Simulation summary

harmonic transition-state theory on rev-vdW-DF2 predicts that the reaction cyclo[C(C(C)(CH3))CHCC(CH2)CHCH]* + O* → cyclo[C(C(C)(CH3))CCC(CH2)CHCH]* + OH* on Ru(0001) (remark: this method missed its lab check on barriers; the barrier may be too low, as DFT didn't follow the whole path) has a log10 k_fwd (s⁻¹ per site, unit coverages) at 200 °C of -5.2, a log10 k_fwd (s⁻¹ per site, unit coverages) at 300 °C of -1.9, a log10 k_fwd (s⁻¹ per site, unit coverages) at 400 °C of 0.4 and a 300 °C reverse rate constant per site at unit coverages, log10(k/s⁻¹) of 6.2.
harmonic transition-state theory on rev-vdW-DF2 predicts that *BHI → *BI + *H over Mo(321) (remark: this method missed its lab check on barriers; a lower path, on which other bonds change too, may exist; further bonds break past the saddle) has a log10 of the forward rate constant in s⁻¹ at 200 °C of 6.1, a log10 of the forward rate constant in s⁻¹ at 300 °C of 7.4, a log10 of the forward rate constant in s⁻¹ at 400 °C of 8.3 and a 300 °C reverse rate constant per site at unit coverages, log10(k/s⁻¹) of 6.2.
harmonic transition-state theory on RPBE//rev-vdW-DF2 predicts that the reaction Ta(NH)* → Ta* + NH* on N-terminated ε-TaN(10-11) (remark: the saddle has no imaginary mode on a rigid slab; the barrier may be far too high, as the path may not begin at the reactant's lowest pose) has a log10 of the forward rate constant in s⁻¹ at 200 °C of 0.4, a log10 of the forward rate constant in s⁻¹ at 300 °C of 2.6, a log10 of the forward rate constant in s⁻¹ at 400 °C of 4.1 and a 300 °C reverse rate constant per site at unit coverages, log10(k/s⁻¹) of 7.3.
harmonic transition-state theory on r2SCAN+rVV10//rev-vdW-DF2 predicts that surface decomposition of SiClCH₃* to SiCH₃* + Cl* on the Si termination of CoSi₂(111) (remark: the same calculation in rev-vdW-DF2 missed its lab check on barriers) has a log10 of the forward rate constant in s⁻¹ at 200 °C of 5.3, a log10 of the forward rate constant in s⁻¹ at 300 °C of 6.6, a log10 of the forward rate constant in s⁻¹ at 400 °C of 7.4 and a 300 °C reverse rate constant per site at unit coverages, log10(k/s⁻¹) of 4.4.
harmonic transition-state theory on r2SCAN+rVV10//rev-vdW-DF2 predicts that the reaction SiC* → C* + Si* on Si-terminated NbSi2(10-12) (remark: the same calculation in rev-vdW-DF2 missed its lab check on barriers) has a log10 of the forward rate constant in s⁻¹ at 200 °C of -3.5, a log10 of the forward rate constant in s⁻¹ at 300 °C of -0.6, a log10 of the forward rate constant in s⁻¹ at 400 °C of 1.5 and a 300 °C reverse rate constant per site at unit coverages, log10(k/s⁻¹) of 7.9.
harmonic transition-state theory on RPBE//rev-vdW-DF2 predicts that *CH₂ → *CH + *H over Rh(111) has a log10 of the forward rate constant in s⁻¹ at 200 °C of 12.7, a log10 of the forward rate constant in s⁻¹ at 300 °C of 12.8, a log10 of the forward rate constant in s⁻¹ at 400 °C of 12.8 and a 300 °C reverse rate constant per site at unit coverages, log10(k/s⁻¹) of 7.8.
harmonic transition-state theory on RPBE//rev-vdW-DF2 predicts that MoONCl₂(ad) → MoOCl₂(ad) + N(ad) on β-Mo₂N(001) (Mo/N-terminated) has a log10 of the forward rate constant in s⁻¹ at 200 °C of -5.1, a log10 of the forward rate constant in s⁻¹ at 300 °C of -1.9, a log10 of the forward rate constant in s⁻¹ at 400 °C of 0.4 and a 300 °C reverse rate constant per site at unit coverages, log10(k/s⁻¹) of 0.6.
harmonic transition-state theory on r2SCAN+rVV10//rev-vdW-DF2 predicts that NiSi₂(111), Si-terminated: cyclo[CCCHCHCH]* → CCHCHCHC* (remark: the same calculation in rev-vdW-DF2 missed its lab check on barriers) has a log10 of the forward rate constant in s⁻¹ at 200 °C of -16.7, a log10 of the forward rate constant in s⁻¹ at 300 °C of -11.4 and a log10 of the forward rate constant in s⁻¹ at 400 °C of -7.6.
harmonic transition-state theory on r2SCAN+rVV10//rev-vdW-DF2 predicts that Cl loss from SiCl₄* to give SiCl₃* and Cl* on the Si-terminated (210) facet of HfSi (axis convention b < c < a) (remark: the same calculation in rev-vdW-DF2 missed its lab check on barriers; the saddle is mainly another motion than the bond's breaking) has a log10 of the forward rate constant in s⁻¹ at 200 °C of 9.1, a log10 of the forward rate constant in s⁻¹ at 300 °C of 9.7, a log10 of the forward rate constant in s⁻¹ at 400 °C of 10.1, a 300 °C reverse rate constant per site at unit coverages, log10(k/s⁻¹) of -9.3 and a log10 of the reactive sticking probability at 300 °C of -0.7.
harmonic transition-state theory on rev-vdW-DF2 predicts that the reaction AlCpCl* → Al(Cp)* + Cl* on Al-terminated Al3Ti(110) (remark: this method missed its lab check on barriers) has a log10 of the forward rate constant in s⁻¹ at 200 °C of 9.3, a log10 of the forward rate constant in s⁻¹ at 300 °C of 9.9, a log10 of the forward rate constant in s⁻¹ at 400 °C of 10.3 and a 300 °C reverse rate constant per site at unit coverages, log10(k/s⁻¹) of 11.9.
harmonic transition-state theory on optB88-vdW//rev-vdW-DF2 gives *CH₃C(O)O + *O → *CH₂C(O)O + *OH on Cu(111) (remark: the same calculation in rev-vdW-DF2 missed its lab check on barriers; no saddle was found on the path) a log10 k_fwd (s⁻¹ per site, unit coverages) at 200 °C of 2.2, a log10 k_fwd (s⁻¹ per site, unit coverages) at 300 °C of 4.1, a log10 k_fwd (s⁻¹ per site, unit coverages) at 400 °C of 5.5 and a 300 °C reverse rate constant per site at unit coverages, log10(k/s⁻¹) of 10.6.
harmonic transition-state theory on rev-vdW-DF2 gives the surface reaction TiHCl_ads → TiCl_ads + H_ads on TiN(100), N/Ti termination (remark: this method missed its lab check on barriers; the saddle has no imaginary mode on a rigid slab) a log10 of the forward rate constant in s⁻¹ at 200 °C of -3.7, a log10 of the forward rate constant in s⁻¹ at 300 °C of -0.8, a log10 of the forward rate constant in s⁻¹ at 400 °C of 1.2 and a 300 °C reverse rate constant per site at unit coverages, log10(k/s⁻¹) of 10.5.
harmonic transition-state theory on RPBE//rev-vdW-DF2 gives the dissociation of adsorbed cyclo[C(CH₂CH₃)(SiH₂)CHCHCHCH] into adsorbed EtCp and SiH₂ on the Si-terminated IrSi(011) surface (lattice parameters b < a < c) a log10 of the forward rate constant in s⁻¹ at 200 °C of 2.4, a log10 of the forward rate constant in s⁻¹ at 300 °C of 4.4, a log10 of the forward rate constant in s⁻¹ at 400 °C of 5.7 and a 300 °C reverse rate constant per site at unit coverages, log10(k/s⁻¹) of 2.3.
harmonic transition-state theory on RPBE//rev-vdW-DF2 predicts that Al(CH₃CH(CH₂)CH₃)I dissociation to Al(CH₃CH(CH₂)CH₃) + I on γ-TiAl(110) (Al-terminated, all species adsorbed) has a log10 of the forward rate constant in s⁻¹ at 200 °C of 12.6, a log10 of the forward rate constant in s⁻¹ at 300 °C of 12.5, a log10 of the forward rate constant in s⁻¹ at 400 °C of 12.5 and a 300 °C reverse rate constant per site at unit coverages, log10(k/s⁻¹) of 11.6.
harmonic transition-state theory on r2SCAN+rVV10//rev-vdW-DF2 gives surface decomposition of C₂H₆* to C₂H₅* + H* on the Al termination of Al₃Ta(110) (remark: the same calculation in rev-vdW-DF2 missed its lab check on barriers) a log10 of the forward rate constant in s⁻¹ at 200 °C of -4.8, a log10 of the forward rate constant in s⁻¹ at 300 °C of -2.0, a log10 of the forward rate constant in s⁻¹ at 400 °C of 0.0, a 300 °C reverse rate constant per site at unit coverages, log10(k/s⁻¹) of 3.8 and a log10 of the reactive sticking probability at 300 °C of -14.2.
harmonic transition-state theory on RPBE//rev-vdW-DF2 predicts that Br* + Si₃H₈* → HBr* + SiH₃SiH₂SiH₂* on Si-terminated tetragonal WSi₂(112) has a log10 k_fwd (s⁻¹ per site, unit coverages) at 200 °C of -3.7, a log10 k_fwd (s⁻¹ per site, unit coverages) at 300 °C of -0.9, a log10 k_fwd (s⁻¹ per site, unit coverages) at 400 °C of 1.0 and a 300 °C reverse rate constant per site at unit coverages, log10(k/s⁻¹) of 4.7.
harmonic transition-state theory on RPBE//rev-vdW-DF2 gives B2* → 2 B* on Al/Co-terminated CoAl(110) (remark: the surface itself rearranges; the saddle has no imaginary mode on a rigid slab) a log10 of the forward rate constant in s⁻¹ at 200 °C of 13.0, a log10 of the forward rate constant in s⁻¹ at 300 °C of 13.1 and a log10 of the forward rate constant in s⁻¹ at 400 °C of 13.1.
harmonic transition-state theory on r2SCAN+rVV10//rev-vdW-DF2 predicts that *COOH → *COH + *O over Ir(211) (remark: the same calculation in rev-vdW-DF2 missed its lab check on barriers) has a log10 of the forward rate constant in s⁻¹ at 200 °C of -2.2, a log10 of the forward rate constant in s⁻¹ at 300 °C of 0.4, a log10 of the forward rate constant in s⁻¹ at 400 °C of 2.2 and a 300 °C reverse rate constant per site at unit coverages, log10(k/s⁻¹) of -1.7.
harmonic transition-state theory on rev-vdW-DF2 predicts that the elementary step SiCl₃N(CH₃)₂* → N(CH₃)₂* + SiCl₃* on NiSi(111) with mixed Ni/Si termination (remark: this method missed its lab check on barriers; only an estimate, as no saddle converged; further bonds break past the saddle) has a log10 of the forward rate constant in s⁻¹ at 200 °C of 3.9, a log10 of the forward rate constant in s⁻¹ at 300 °C of 5.5, a log10 of the forward rate constant in s⁻¹ at 400 °C of 6.7, a 300 °C reverse rate constant per site at unit coverages, log10(k/s⁻¹) of -5.8 and a log10 of the reactive sticking probability at 300 °C of -7.2.
harmonic transition-state theory on rev-vdW-DF2 gives the reaction Al(acac)(CH3)* → Al(acac)* + CH3* on Co(0001) (acac: acetylacetonate) (remark: this method missed its lab check on barriers) a log10 of the forward rate constant in s⁻¹ at 200 °C of 2.3, a log10 of the forward rate constant in s⁻¹ at 300 °C of 4.1, a log10 of the forward rate constant in s⁻¹ at 400 °C of 5.3 and a 300 °C reverse rate constant per site at unit coverages, log10(k/s⁻¹) of 3.3.
harmonic transition-state theory on rev-vdW-DF2 predicts that chain-C6(ad) → CCCC(ad) + C2(ad) on the Co–Si termination of CoSi(100) (chain-C6: a chain of bare carbon atoms) (remark: this method missed its lab check on barriers; the barrier may be far too high, as the path may not begin at the reactant's lowest pose) has a log10 of the forward rate constant in s⁻¹ at 200 °C of 2.3, a log10 of the forward rate constant in s⁻¹ at 300 °C of 4.0, a log10 of the forward rate constant in s⁻¹ at 400 °C of 5.2 and a 300 °C reverse rate constant per site at unit coverages, log10(k/s⁻¹) of 8.7.
harmonic transition-state theory on optB88-vdW//rev-vdW-DF2 predicts that the reaction Ru(dmbd)(CO)3* → Ru(dmbd)(CO)2* + CO* on Al-terminated RuAl(100) (dmbd: 2,3-dimethylbutadiene) (remark: the same calculation in rev-vdW-DF2 missed its lab check on barriers) has a log10 of the forward rate constant in s⁻¹ at 200 °C of 5.1, a log10 of the forward rate constant in s⁻¹ at 300 °C of 6.4, a log10 of the forward rate constant in s⁻¹ at 400 °C of 7.3, a 300 °C reverse rate constant per site at unit coverages, log10(k/s⁻¹) of -4.7 and a log10 of the reactive sticking probability at 300 °C of -0.9.
harmonic transition-state theory on optB88-vdW//rev-vdW-DF2 gives the reaction SiCl4* → SiCl3* + Cl* on Si-terminated PtSi(011) (axes b < a < c) precovered with 15.8 Si per nm² (slab area 1.58 × 10⁻¹⁴ cm² per cell) (remark: the same calculation in rev-vdW-DF2 missed its lab check on clean surfaces' barriers; the search may have missed a lower arrangement of the layer; may be too fast, as any rise to the separated fragments isn't counted) a log10 of the forward rate constant in s⁻¹ at 200 °C of 6.2, a log10 of the forward rate constant in s⁻¹ at 300 °C of 7.2, a log10 of the forward rate constant in s⁻¹ at 400 °C of 8.0 and a log10 of the reactive sticking probability at 300 °C of -4.0.
harmonic transition-state theory on optB88-vdW//rev-vdW-DF2 predicts that the elementary step Ni(PF₃)₂* → Ni(PF₃)* + PF₃* on NiAl(110) with mixed Al/Ni termination (remark: the same calculation in rev-vdW-DF2 missed its lab check on barriers) has a log10 of the forward rate constant in s⁻¹ at 200 °C of 6.8, a log10 of the forward rate constant in s⁻¹ at 300 °C of 7.8, a log10 of the forward rate constant in s⁻¹ at 400 °C of 8.5 and a 300 °C reverse rate constant per site at unit coverages, log10(k/s⁻¹) of 10.7.
harmonic transition-state theory on RPBE//rev-vdW-DF2 gives the reaction Al(C2H5)3I* → Al(C2H5)2I* + C2H5* on Al/Sc-terminated Al3Sc(111) (remark: no saddle, as the path falls straight to the products) a log10 of the forward rate constant in s⁻¹ at 200 °C of 5.9, a log10 of the forward rate constant in s⁻¹ at 300 °C of 6.8 and a log10 of the forward rate constant in s⁻¹ at 400 °C of 7.5.
harmonic transition-state theory on r2SCAN+rVV10//rev-vdW-DF2 predicts that the reaction Ta(Cp)* → Ta* + (Cp)* on Si-terminated TaSi2(10-12) (remark: the same calculation in rev-vdW-DF2 missed its lab check on barriers; the saddle has no imaginary mode on a rigid slab; DFT didn't follow the whole path) has a log10 of the forward rate constant in s⁻¹ at 200 °C of -14.9, a log10 of the forward rate constant in s⁻¹ at 300 °C of -10.0 and a log10 of the forward rate constant in s⁻¹ at 400 °C of -6.5.
harmonic transition-state theory on r2SCAN+rVV10//rev-vdW-DF2 predicts that CH₂NH* decomposition to CH₂* + NH* on an Ni-terminated δ-Ni₂Si(100) slab with axes labelled so that b < a < c (remark: the same calculation in rev-vdW-DF2 missed its lab check on barriers) has a log10 of the forward rate constant in s⁻¹ at 200 °C of -1.3, a log10 of the forward rate constant in s⁻¹ at 300 °C of 1.2, a log10 of the forward rate constant in s⁻¹ at 400 °C of 3.0, a 300 °C reverse rate constant per site at unit coverages, log10(k/s⁻¹) of 2.3 and a log10 of the reactive sticking probability at 300 °C of -1.2.
harmonic transition-state theory on rev-vdW-DF2 gives the elementary step acac* + NH₃* -> Hacac* + NH₂* on the Pt(111) surface (Hacac: acetylacetone (enol), acac: acetylacetonate) (remark: this method missed its lab check on barriers; the barrier may be too low, as DFT didn't follow the whole path) a log10 k_fwd (s⁻¹ per site, unit coverages) at 200 °C of 2.6, a log10 k_fwd (s⁻¹ per site, unit coverages) at 300 °C of 4.3, a log10 k_fwd (s⁻¹ per site, unit coverages) at 400 °C of 5.5 and a 300 °C reverse rate constant per site at unit coverages, log10(k/s⁻¹) of 8.1.
harmonic transition-state theory on RPBE//rev-vdW-DF2 gives MoO* + * → Mo* + O* on Si-terminated Mo₃Si(110), with * a surface site (remark: the saddle has no imaginary mode on a rigid slab) a log10 of the forward rate constant in s⁻¹ at 200 °C of 2.3, a log10 of the forward rate constant in s⁻¹ at 300 °C of 4.2, a log10 of the forward rate constant in s⁻¹ at 400 °C of 5.5 and a 300 °C reverse rate constant per site at unit coverages, log10(k/s⁻¹) of 10.4.
harmonic transition-state theory on r2SCAN+rVV10//rev-vdW-DF2 predicts that the reaction CCHC* → CHC* + C* on Ni(111) (remark: the same calculation in rev-vdW-DF2 missed its lab check on barriers) has a log10 of the forward rate constant in s⁻¹ at 200 °C of 1.1, a log10 of the forward rate constant in s⁻¹ at 300 °C of 3.3, a log10 of the forward rate constant in s⁻¹ at 400 °C of 4.8 and a 300 °C reverse rate constant per site at unit coverages, log10(k/s⁻¹) of 4.5.
harmonic transition-state theory on optB88-vdW//rev-vdW-DF2 gives the reaction N(CH3)2* → CH3NCH2* + H* on Si-terminated ZrSi2(021) (axes c < a < b) (remark: the same calculation in rev-vdW-DF2 missed its lab check on barriers) a log10 of the forward rate constant in s⁻¹ at 200 °C of 0.4, a log10 of the forward rate constant in s⁻¹ at 300 °C of 2.6, a log10 of the forward rate constant in s⁻¹ at 400 °C of 4.2 and a 300 °C reverse rate constant per site at unit coverages, log10(k/s⁻¹) of 4.6.
harmonic transition-state theory on optB88-vdW//rev-vdW-DF2 predicts that the reaction SiHF* → SiF* + H* on Si-terminated MnP-type RhSi(011) (axes b < a < c) (remark: the same calculation in rev-vdW-DF2 missed its lab check on barriers) has a log10 of the forward rate constant in s⁻¹ at 200 °C of 8.1, a log10 of the forward rate constant in s⁻¹ at 300 °C of 8.8, a log10 of the forward rate constant in s⁻¹ at 400 °C of 9.4 and a 300 °C reverse rate constant per site at unit coverages, log10(k/s⁻¹) of 9.4.